Simulation summary

With r²SCAN, we obtain for Sc₂IrAu (space group No. 123) a permittivity at 633 nm (ε1) of -3.6 and a permittivity at 633 nm (ε2) of 9.1.
Calculations on Mg (space group No. 229) with r²SCAN yield a permittivity at 633 nm (ε1) of -30 and a permittivity at 633 nm (ε2) of 7.4.
With r²SCAN, we obtain for TaNi₄Pt (space group No. 216) a permittivity at 633 nm (ε1) of -4.5 and a permittivity at 633 nm (ε2) of 26.
With r²SCAN, we obtain for Pd6SnTeS (space group I4mm) a permittivity at 633 nm (ε1) of -9.9 and a permittivity at 633 nm (ε2) of 20.
With r²SCAN, we obtain for YHfIn6 (space group P4/mmm) a permittivity at 633 nm (ε1) of -8.6 and a permittivity at 633 nm (ε2) of 26.
Calculations on La₄GeSiSe₂ (space group No. 74) with r²SCAN+rVV10 yield a permittivity at 633 nm (ε1) of 5.2 and a permittivity at 633 nm (ε2) of 7.7.
With r²SCAN, we obtain for Ag₆AuSn (space group No. 187) a permittivity at 633 nm (ε1) of -19 and a permittivity at 633 nm (ε2) of 12.
With r²SCAN, we obtain for SrCaPd₂Zn₂ (space group No. 164) a permittivity at 633 nm (ε1) of -9.3 and a permittivity at 633 nm (ε2) of 12.
With r²SCAN, we obtain for La₄Ir₂Cu (space group No. 12) a permittivity at 633 nm (ε1) of -1.6 and a permittivity at 633 nm (ε2) of 14.
Calculations on Ba2MgAu4Sb3 (space group P-4m2) with r²SCAN+rVV10 yield a permittivity at 633 nm (ε1) of 4.8 and a permittivity at 633 nm (ε2) of 20.
With r²SCAN, we obtain for Zr₄C₂P (space group No. 63) a permittivity at 633 nm (ε1) of 2.7 and a permittivity at 633 nm (ε2) of 13.
Calculations on Ca₃Pd₂Sb₃ (space group No. 63) with r²SCAN yield a permittivity at 633 nm (ε1) of 7.3 and a permittivity at 633 nm (ε2) of 14.
With r²SCAN, we obtain for Y3RhCu2 (space group P-3m1) a permittivity at 633 nm (ε1) of -3.8 and a permittivity at 633 nm (ε2) of 8.6.
With r²SCAN, we obtain for Ag₈Al₃ (space group No. 12) a permittivity at 633 nm (ε1) of -13 and a permittivity at 633 nm (ε2) of 12.
Calculations on RhPdCuAl (space group No. 216) with r²SCAN yield a permittivity at 633 nm (ε1) of -1.2 and a permittivity at 633 nm (ε2) of 19.
With r²SCAN, we obtain for La₂Cu₄Ga₃Sn (space group No. 115) a permittivity at 633 nm (ε1) of -3.9 and a permittivity at 633 nm (ε2) of 16.
With r²SCAN, we obtain for Mg₅Pd₄In (space group No. 123) a permittivity at 633 nm (ε1) of -15 and a permittivity at 633 nm (ε2) of 14.
With r²SCAN, we obtain for Ca₂Ag₃GaGe₄ (space group No. 115) a permittivity at 633 nm (ε1) of 2.5 and a permittivity at 633 nm (ε2) of 18.
Calculations on Ni₂Pd₂Zn₃ (space group No. 166) with r²SCAN yield a permittivity at 633 nm (ε1) of -7.9 and a permittivity at 633 nm (ε2) of 17.
With r²SCAN, we obtain for YRh4In3 (space group R-3m) a permittivity at 633 nm (ε1) of 2.2 and a permittivity at 633 nm (ε2) of 18.
Calculations on YRhAl5 (space group P4/mmm) with r²SCAN yield a permittivity at 633 nm (ε1) of 2.7 and a permittivity at 633 nm (ε2) of 22.
With r²SCAN, we obtain for Y₂Ni₃RhGa₄ (space group No. 115) a permittivity at 633 nm (ε1) of -6.5 and a permittivity at 633 nm (ε2) of 16.
With r²SCAN, we obtain for MgNi₄Sn₆ (space group No. 121) a permittivity at 633 nm (ε1) of 0.97 and a permittivity at 633 nm (ε2) of 20.
With r²SCAN, we obtain for ScAg₇ (space group No. 225) a permittivity at 633 nm (ε1) of -11 and a permittivity at 633 nm (ε2) of 18.